| crystal | space group | case | method | remark | result |
|---|---|---|---|---|---|
| H diffusion along the Σ17 (410)[001] symmetric tilt grain boundary in fcc Cu | - | - | r2SCAN | this method missed its lab check | excess energy of H on a substitutional site over the most favorable H configuration there 0.37 eV; relative energy of interstitial H, referenced to the most stable H state there 0.00 eV |
| β-silicon nitride | - | vacancy–carbon defect pair (VN–CN), first N site 3-coordinate by Si, mean 1.73 Å, second N site 3-coordinate by Si, mean 1.74 Å, spin-only moments 1 μB (charge +1) and 0 μB (charge 0), charge +1 in a higher-lying local minimum | HSE06 | one charge is never the lowest (negative U); one vibration describes it poorly; such values missed their lab check | dimensionless Huang–Rhys coupling constant S for the defect relaxing in charge state +1 from its charge 0 geometry 28; accepting-mode phonon energy ħΩ for charge state +1, along the +1/0 configuration coordinate 27 meV; dimensionless Huang–Rhys coupling constant S for the defect relaxing in charge state 0 from its charge +1 geometry 33; accepting-mode phonon energy ħΩ for charge state 0, along the +1/0 configuration coordinate 26 meV; photoluminescence linewidth at 0 K for recombination of a conduction-band electron with the defect in charge state +1 0.47 eV |
| hydrogenated amorphous silicon (a-Si:H) containing 10% hydrogen (H12Si108 supercell) | - | reaction Si-H + HBr → Si-Br + H2 of one molecule with one Si-H bond, for a typical Si–H bond of 1.5 Å, d(Si–H) = 1.50 Å and d(Si–Si) = 2.38, 2.39, 2.41 Å at the attacked Si, departing H coordinated to 1 Si | rev-vdW-DF2 on r²SCAN+rVV10 geometries | barely checked against measurements; a learned potential made the glass; probably about 0.2 eV too low, to judge by coupled cluster on molecules | ETS − E(lowest state of the molecule beside the bond) 0.01 eV |
| Be-doped polar orthorhombic HfO2 (Pca2₁) with Be on 3.12% of cation sites and charge-compensating vacancies on 1.56% of O sites | - | (001)-oriented film at +2% epitaxial strain, biaxial, one Hf31BeO63 special quasirandom structure, uniform switching through the Pbcm phase, oxygen ions passing through the cation planes | LDA | the same calculation in r2SCAN+rVV10 missed its lab check; real films switch at far lower fields | ideal coercive field from the steepest point of the switching energy profile, forward 26.8 MV/cm; intrinsic coercive field for backward switching, from the steepest slope of the energy path 15.2 MV/cm |
| Ta(CH3)3Cl2* → Ta(CH3)2Cl2* + CH3* step on Al-terminated Al3Ta(110) already holding 3.6 CH3CH(CH2)CH3* per nm² | - | cell cross-section 1.4 nm^2 | RPBE//rev-vdW-DF2 | DFT didn't follow the whole path; the reactant is unbound in this method, so this means little | Ea from the adsorbed reactant 1.81 eV |
| CaF2 | Fm-3m | O on F's site next to O on F's site, in its lowest form at each charge | r2SCAN | not checked against measurements | (+/0) donor level above the valence band 3.15 eV; pressure coefficient of ε(+1/0) − EV -28 meV/GPa; rate of change with pressure of EC − ET for the (+1/0) level 95 meV/GPa |
| aqueous-phase reaction of HF2⁻ with Si(SiH3)F2-SiH3 (Si cluster model) that breaks the Si-Si bond | - | with 2 extra explicit water molecules and 1 M etchant, via an associative route | B3LYP-D4/C-PCM | this method missed its lab check | free energy rise between the two structures that determine the ωB97M-V barrier (25 °C) 77.6 kJ mol⁻¹ |
| diamond-cubic Ge | Fd-3m | Al on Ge's site next to P on Ge's site, in its lowest form at each charge | DD-r²SCAN | - | minimum principal component of the elastic dipole tensor for q = 0 (positive = expansive) -1.4 eV; middle principal value of the elastic dipole tensor Pij at q = 0 (positive = expands the crystal) -1.1 eV; maximum eigenvalue of the elastic dipole tensor Pij for q = 0 (positive = expansive) -1.1 eV |
| nickel disilicide (NiSi2) | Fm-3m, No. 225 | vacancy-mediated migration of iridium, substitutional on the Ni site, paired with V_Ni | r2SCAN | not checked against measurements; an upper bound; activation energies built on it missed their lab check | 3D migration barrier 4.81 eV; maximum saddle-point energy of the dopant-moving jumps, with the lowest dopant–vacancy pair as zero 2.94 eV |
| gas-phase electron-impact dissociative ionization e + TaF5(OH2) → TaF5⁺ + H2O + 2e | - | - | CCSD(T)//ωB97X-D3(BJ) | not checked against measurements | reaction threshold energy from thermochemistry at 0 K 14.33 eV |
| wurtzite AlN with Mg on 8.33% of the cation sites and Ti on 8.33% of the cation sites | - | (0001) film at +2% biaxial strain, one quasi-random Al40Mg4Ti4N48 cell, uniform polarization reversal through the layered hexagonal structure | r²SCAN+rVV10 | not checked against measurements | activation barrier for ferroelectric switching 182.8 meV per formula unit; relative energy of the reversed state (initial state = 0, dopants not redistributed) 5.4 meV per formula unit; half of the polarisation reversal 2P_s along the c-axis 118.4 μC/cm² |
| a bilayer of WSSe (S-W-Se from the bottom) on WSSe (Se-W-S from the bottom) midway between AbA BcB and AbA CaC stacking | - | at -2% biaxial strain, sites lettered from the bottom, anions in capitals | HSE06-D3(BJ) on r²SCAN+rVV10 geometries | not checked against measurements; sensitive to the layer spacing, which this method didn't relax | ΔE relative to AbA BcB stacking 26.03 meV per unit cell |